Computed values

AgLaZnIn2 [I4mm] (on the lattice of MgLaZnIn2) was studied in PBEsol, where its phonon-limited in-plane resistivity ρab at 300 K equals 22.18 μΩ·cm, its ρph(300 K) along c equals 37.02 μΩ·cm, its electron-phonon coupling constant λ equals 0.501 and its mean free path of electrons at 300 K equals 6.008 nm.
lutetium monotelluride (LuTe) [P4/nmm] was studied in PBEsol (remark: doubtful), where its phonon-limited in-plane resistivity ρab at 300 K equals 28.96 μΩ·cm, its electron-phonon coupling constant λ equals 0.536 and its mean free path of electrons at 300 K equals 4.981 nm.
Within r2SCAN, AgAl [I41/amd] is found to have a phonon-limited in-plane resistivity ρab at 300 K of 8.797 μΩ·cm, a ρph(300 K) along c of 10.62 μΩ·cm, an electron-phonon coupling constant λ of 0.489 and a mean free path of electrons at 300 K of 9.892 nm.
HfAgZn [P-6m2] was studied in r2SCAN, where its phonon-limited in-plane resistivity ρab at 300 K equals 53.82 μΩ·cm, its ρph(300 K) along c equals 15.75 μΩ·cm, its electron-phonon coupling constant λ equals 0.615 and its mean free path of electrons at 300 K equals 4.255 nm.
Within r2SCAN, YHfPt4Al2 [P-6m2] is found to have a phonon-limited in-plane resistivity ρab at 300 K of 16.64 μΩ·cm, a ρph(300 K) along c of 53.41 μΩ·cm, an electron-phonon coupling constant λ of 0.385 and a mean free path of electrons at 300 K of 7.601 nm.
Within PBEsol, Pt5Cu [P4/mmm] is found to have a phonon-limited in-plane resistivity ρab at 300 K of 11.63 μΩ·cm, a ρph(300 K) along c of 14.48 μΩ·cm, an electron-phonon coupling constant λ of 0.480 and a mean free path of electrons at 300 K of 5.697 nm.
AlIr2Sn2 [P-3m1] was studied in r2SCAN, where its phonon-limited in-plane resistivity ρab at 300 K equals 10.19 μΩ·cm, its ρph(300 K) along c equals 24.14 μΩ·cm, its electron-phonon coupling constant λ equals 0.220 and its mean free path of electrons at 300 K equals 17.21 nm.
Within r2SCAN, Ta2WMoC4 [P3m1] (using the Ta2WMoN4 cell parameters) (remark: doubtful) is found to have a phonon-limited in-plane resistivity ρab at 300 K of 58.99 μΩ·cm, a ρph(300 K) along c of 175.7 μΩ·cm, an electron-phonon coupling constant λ of 1.500 and a mean free path of electrons at 300 K of 1.445 nm.
Ti2ZrMoN4 [P-6m2] was studied in PBEsol (remark: doubtful), where its phonon-limited in-plane resistivity ρab at 300 K equals 73.91 μΩ·cm, its ρph(300 K) along c equals 498.2 μΩ·cm, its electron-phonon coupling constant λ equals 0.992 and its mean free path of electrons at 300 K equals 1.317 nm.
Ti2Nb2N3 [I4/mmm] (using the Ti2Mo2N3 cell parameters) was studied in r2SCAN, where its phonon-limited in-plane resistivity ρab at 300 K equals 27.28 μΩ·cm, its ρph(300 K) along c equals 29.05 μΩ·cm, its electron-phonon coupling constant λ equals 0.627 and its mean free path of electrons at 300 K equals 4.224 nm.
Within r2SCAN, YCuNiB2C [I-4m2] is found to have a phonon-limited in-plane resistivity ρab at 300 K of 28.00 μΩ·cm, a ρph(300 K) along c of 40.61 μΩ·cm, an electron-phonon coupling constant λ of 0.772 and a mean free path of electrons at 300 K of 4.162 nm.
Within r2SCAN, cuprostibite (dicopper antimonide) is found to have a phonon-limited in-plane resistivity ρab at 300 K of 8.744 μΩ·cm, a ρph(300 K) along c of 11.14 μΩ·cm, an electron-phonon coupling constant λ of 0.316 and a mean free path of electrons at 300 K of 12.81 nm.
Within r2SCAN, HfNb2Mo5 [I4/mmm] is found to have a phonon-limited in-plane resistivity ρab at 300 K of 5.807 μΩ·cm, a ρph(300 K) along c of 5.864 μΩ·cm, an electron-phonon coupling constant λ of 0.326 and a mean free path of electrons at 300 K of 12.67 nm.
V3WSi2C2 [P3m1] was studied in r2SCAN, where its phonon-limited in-plane resistivity ρab at 300 K equals 39.28 μΩ·cm, its electron-phonon coupling constant λ equals 0.690 and its mean free path of electrons at 300 K equals 3.441 nm.
Hf2BSe [P63/mmc] (using the Hf2CSe cell parameters) was studied in r2SCAN, where its phonon-limited in-plane resistivity ρab at 300 K equals 17.54 μΩ·cm, its ρph(300 K) along c equals 63.19 μΩ·cm, its electron-phonon coupling constant λ equals 0.354 and its mean free path of electrons at 300 K equals 6.787 nm.
Ta [Im-3m] (-1.5% biaxial strain in the (111) plane) was studied in r2SCAN, where its phonon-limited in-plane resistivity ρab at 300 K equals 14.31 μΩ·cm, its ρph(300 K) along c equals 14.11 μΩ·cm, its electron-phonon coupling constant λ equals 1.044 and its mean free path of electrons at 300 K equals 3.343 nm. In the lab, unstrained Ta (Im-3m) shows a resistivity of 12.45 μΩ cm (293 K) and an electron–phonon coupling constant of 0.69 (empirical, from tunnelling or Tc measurements). In the lab, unstrained Ta (bcc, Im-3m) shows a resistivity of 12.4 μΩ cm (291 K).